## AgLaSrSeTe2 in Cmcm, #63
hybrid DFT (HSE06) results
lattice constant a: 4.496 Å
lattice constant b: 14.66 Å
lattice constant c: 11.23 Å
density: 5.999 g/cm³
mean distance to the nearest neighbour: 2.881 Å

## Zn2MgO3 in I-4m2, #119, +2% biaxial strain in the (001) plane
DFT (r2SCAN) results
lattice constant a: 3.301 Å
lattice constant c: 13.11 Å
density: 4.719 g/cm³
mean distance to the nearest neighbour: 1.976 Å
shortest distance from O to its first shell of neighbours: 1.969 Å
longest distance from O to its first shell of neighbours: 1.987 Å

## Au4LaBa in Cmmm, #65
DFT (r2SCAN) results
lattice constant a: 4.782 Å
lattice constant b: 8.370 Å
lattice constant c: 7.941 Å
density: 11.12 g/cm³
mean distance to the nearest neighbour: 2.986 Å
mean distance from Ba to its 14 nearest neighbours: 3.641 Å

## ReTi2V9 in Cmmm, #65, +2% biaxial strain in the (010) plane
DFT (r2SCAN) results
lattice constant a: 4.336 Å
lattice constant b: 12.66 Å
lattice constant c: 6.156 Å
density: 7.274 g/cm³
mean distance to the nearest neighbour: 2.554 Å
shortest distance from V to its first shell of neighbours: 2.480 Å

## Na3AuSe2 in R-3c
DFT (r2SCAN) results
lattice constant a: 7.874 Å
lattice constant c: 17.29 Å
density: 4.549 g/cm³
mean distance to the nearest neighbour: 2.700 Å

## Ba2Sb in I4/mmm, #139
DFT (r2SCAN) results
lattice constant a: 5.258 Å
lattice constant c: 18.98 Å
density: 5.017 g/cm³
mean distance to the nearest neighbour: 3.574 Å
mean distance from Sb to its 9 nearest neighbours: 3.716 Å
experiment: a = 5.22, c = 18.46 Å (La2Sb type, X-ray diffraction), density 5.23 g/cm³ (La2Sb type, X-ray diffraction)

## HfTiNbSn in P4mm
DFT (r2SCAN) results
lattice constant a: 3.515 Å
lattice constant c: 6.317 Å
density: 9.320 g/cm³
mean distance to the nearest neighbour: 2.904 Å

## GaTiSc2C in P4/mmm, #123
DFT (r2SCAN) results
lattice constant a: 4.431 Å
lattice constant c: 4.207 Å
density: 4.412 g/cm³
mean distance to the nearest neighbour: 2.339 Å